Simulation summary

At the ωB97M-V/SMD//B3LYP-D4 level, the second intermediate in Zr–O bond cleavage of Zr(OH)₃-OZr(OH)₃ (ZrO₂ cluster model) by H₃PO₄ in water (3 further explicit waters, etchant at 1 mol/L, a path on which the metal first binds the new group; at this point: with the bond whole and a new group other than water on the metal) shows a Wiberg bond index (WBI) for the Zr-O bond to the departing group of 0.46.
According to ωB97M-V/SMD//B3LYP-D4, the first transition state (TS1) in the aqueous reaction of F⁻ with Zr(OH)₃-OZr(OH)₃ (ZrO₂ model cluster, Zr-O scission) (no further explicit waters, etchant at 1 mol/L, a path on which the metal first binds the new group; at this point: Zr-F forms) has a Wiberg bond index (WBI) for the Zr-O bond to the departing group of 0.89, a charge of the central Zr in Knizia's intrinsic atomic orbital scheme of 1.80 e, an IAO-derived partial atomic charge on the O being displaced of -0.86 e and a Wiberg bond index (WBI) for the incipient Zr–F bond of 0.05.
According to ωB97M-V/SMD//B3LYP-D4, the 2nd TS of Zr-O scission in ZrO₂ wet etching (etchant H₃PO₄, water solvent, cluster model Zr(OH)₃-OZr(OH)₃) (2 further explicit waters, etchant at 1 mol/L, a path on which the metal first binds the new group; at this point: H transfer) has a Wiberg bond index (WBI) for the Zr-O bond to the departing group of 0.77, a charge of the central Zr in Knizia's intrinsic atomic orbital scheme of 1.82 e and an IAO-derived partial atomic charge on the O being displaced of -0.85 e.